First-principles data

potassium azide (KN3) [R-3m] | evGW0@r2SCAN | calculated minimum direct band gap: 7.753 eV
Sc2CF2 [R-3m] | MGGAC | calculated minimum direct band gap: 1.856 eV
Pb4Zr3O10 [I4/mmm] | HSE06 | calculated minimum direct band gap: 3.151 eV | median optical excitation energy: 6.875 eV
ordered Sn0.25Ge0.75O2 [C2/m], uniaxially strained by +2% along [100] | HSE06@PBE | calculated minimum direct band gap: 3.090 eV